First-principles data

When InIr₂Te₃ [P3̄m1, trigonal] is calculated with r2SCAN+rVV10, the unscreened Drude plasma energy is 3.23 eV, the unscreened plasma energy (minimum over polarisation directions) is 2.55 eV, the energy of the lowest plasmon mode is 19.06 eV, the absorptance averaged over the solar spectrum in the opaque limit is 47 %, the visible light transmittance of a 10 nm film is 27 % and the spectral extent of optical hyperbolicity is 0.00 eV.